With HISS + one-dimensional multiphonon theory with HSE06 coupling, we obtain for W on Ga's site in wurtzite GaN (P63mc) (net spin 0 μB at charge +3 and 1 μB at charge +2) (remark: other routes probably dominate; the repulsion is overstated; such values missed their lab check badly, and real capture can be far faster) a direct multiphonon capture cross-section at 300 K (hole capture at charge +2) of 6.4e-24 cm².
With HSE06 + one-dimensional multiphonon theory, we obtain for O_i–H_i in beta-Si3N4 (P63/m, #176) (net spin 1 μB at charge 0 and 0 μB at charge -1, in a metastable form at charge 0) (remark: one charge is never the lowest (negative U); from an extrapolated curve; near or past the s-wave limit, so it only shows fast capture; such values missed their lab check badly, and real capture can be far faster) a direct multiphonon capture cross-section at 300 K (hole capture at charge -1) of 1.2e-13 cm², a direct multiphonon capture cross-section at 150 K (hole capture at charge -1) of 2.7e-13 cm², a direct multiphonon capture cross-section at 450 K (hole capture at charge -1) of 7.5e-14 cm², a direct multiphonon capture coefficient at 300 K (hole capture at charge -1) of 1.4e-06 cm³/s and an activation energy of the capture cross-section near 300 K (hole capture at charge -1) of -0.03 eV.
Calculations on interstitial H next to interstitial O in InGaZnO4 (P2/m) (with its cations ordered, net spin 1 μB at charge 0 and 0 μB at charge -1) with r²SCAN + one-dimensional multiphonon theory with HSE06 coupling (remark: one charge is never the lowest (negative U); near or past the s-wave limit, so it only shows fast capture; such values missed their lab check badly, and real capture can be far faster) yield a direct multiphonon capture cross-section at 300 K (hole capture at charge -1) of 5.8e-12 cm².
Calculations on Va_Si–Te_Si in Si (net spin 2 μB at charge 0 and 1 μB at charge -1) with HSE06 + one-dimensional multiphonon theory (remark: the spin is unsure; from an extrapolated curve; such values missed their lab check badly, and real capture can be far faster) yield a direct multiphonon capture cross-section at 300 K (electron capture at charge 0) of 2.5e-15 cm², a direct multiphonon capture cross-section at 150 K (electron capture at charge 0) of 4.5e-15 cm², a direct multiphonon capture cross-section at 450 K (electron capture at charge 0) of 1.7e-15 cm², a direct multiphonon capture coefficient at 300 K (electron capture at charge 0) of 5.2e-08 cm³/s and an activation energy of the capture cross-section near 300 K (electron capture at charge 0) of -0.02 eV.
With HISS + one-dimensional multiphonon theory with HSE06 coupling, we obtain for the Se_O defect in m-HfO2 (on the O site with 3 Hf neighbours at a mean 2.08 Å, net spin 1 μB at charge +1 and 0 μB at charge 0) (remark: it has rearranged away from the named sites; one charge is never the lowest (negative U); the host also self-traps holes; from an extrapolated curve; such values missed their lab check badly, and real capture can be far faster) a direct multiphonon capture cross-section at 300 K (hole capture at charge 0) of 6.4e-22 cm².
Calculations on the Sb_Al defect in corundum (Al2O3) (net spin 1 μB at charge -3 and 0 μB at charge -4, in a metastable form at charge -4) with HISS + one-dimensional multiphonon theory with HSE06 coupling (remark: one charge is never the lowest (negative U); an unsure charge correction; the repulsion is overstated; depends on where the coupling is taken; such values missed their lab check badly, and real capture can be far faster) yield a direct multiphonon capture cross-section at 300 K (electron capture at charge -3) of 2.7e-24 cm².
With HSE06 + one-dimensional multiphonon theory, we obtain for Be on Si's site next to interstitial H in 4H-SiC (P63mc) (on the quasi-cubic site of Si, net spin 1 μB at charge 0 and 0 μB at charge -1, in a metastable form at charge -1) (remark: from an extrapolated curve; near or past the s-wave limit, so it only shows fast capture; such values missed their lab check badly, and real capture can be far faster) a direct multiphonon capture cross-section at 300 K (hole capture at charge -1) of 2.1e-12 cm², a direct multiphonon capture cross-section at 150 K (hole capture at charge -1) of 4.2e-12 cm², a direct multiphonon capture cross-section at 450 K (hole capture at charge -1) of 1.3e-12 cm², a direct multiphonon capture coefficient at 300 K (hole capture at charge -1) of 1.9e-05 cm³/s and an activation energy of the capture cross-section near 300 K (hole capture at charge -1) of -0.03 eV.
With r²SCAN + one-dimensional multiphonon theory with HSE06 coupling, we obtain for the Sn_Si defect in alpha-quartz SiO2 (P3221, #154) (net spin 0 μB at charge 0 and 1 μB at charge -1) (remark: the same atoms are lower as another defect; one vibration describes it poorly; near or past the s-wave limit, so it only shows fast capture; such values missed their lab check badly, and real capture can be far faster) a direct multiphonon capture cross-section at 300 K (electron capture at charge 0) of 6.8e-13 cm².
With HSE06 + one-dimensional multiphonon theory, we obtain for the Cu_Ga defect in beta-Ga2O3 (C2/m, #12) (on the Ga site with 6 O neighbours at a mean 2.00 Å, net spin 2 μB at charge 0 and 1 μB at charge -1) (remark: from an extrapolated curve; depends on where the coupling is taken; such values missed their lab check badly, and real capture can be far faster) a direct multiphonon capture cross-section at 300 K (electron capture at charge 0) of 2.3e-19 cm², a direct multiphonon capture cross-section at 150 K (electron capture at charge 0) of 1.1e-19 cm², a direct multiphonon capture cross-section at 450 K (electron capture at charge 0) of 6e-19 cm², a direct multiphonon capture coefficient at 300 K (electron capture at charge 0) of 5.1e-12 cm³/s and an activation energy of the capture cross-section near 300 K (electron capture at charge 0) of 0.05 eV.
Calculations on the Pt_Ge defect in Ge (net spin 1 μB at charge -1 and 0 μB at charge -2) with HSE06 + one-dimensional multiphonon theory (remark: the spin is unsure; the carrier changes its orbital on the way; such values missed their lab check badly, and real capture can be far faster) yield a direct multiphonon capture cross-section at 300 K (electron capture at charge -1) of 1.2e-16 cm², a direct multiphonon capture cross-section at 150 K (electron capture at charge -1) of 1.1e-16 cm², a direct multiphonon capture cross-section at 450 K (electron capture at charge -1) of 1.1e-16 cm², a direct multiphonon capture coefficient at 300 K (electron capture at charge -1) of 3e-09 cm³/s and an activation energy of the capture cross-section near 300 K (electron capture at charge -1) of 0.00 eV.
Calculations on the Be_In defect in c-In2O3 (on the In site with 6 O neighbours at a mean 2.19 Å, net spin 1 μB at charge 0 and 0 μB at charge -1) with HSE06 + one-dimensional multiphonon theory (remark: the same atoms are lower as another defect; the carrier changes its orbital on the way; the host also self-traps holes; from an extrapolated curve; near or past the s-wave limit, so it only shows fast capture; such values missed their lab check badly, and real capture can be far faster) yield a direct multiphonon capture cross-section at 300 K (hole capture at charge -1) of 1.3e-13 cm², a direct multiphonon capture cross-section at 150 K (hole capture at charge -1) of 2.7e-13 cm², a direct multiphonon capture cross-section at 450 K (hole capture at charge -1) of 8.4e-14 cm², a direct multiphonon capture coefficient at 300 K (hole capture at charge -1) of 7e-07 cm³/s and an activation energy of the capture cross-section near 300 K (hole capture at charge -1) of -0.03 eV.